Computed values

Ga2Te5 (digallium pentatelluride) (I4/m, #87), neutral V(Ga) center, Ga-rich limit; r2SCAN+rVV10; E_f 2.87 eV
Ga6O14Sr5 (P21/c, #14); r2SCAN; calculated minimum vertical gap between the valence and conduction bands 3.71 eV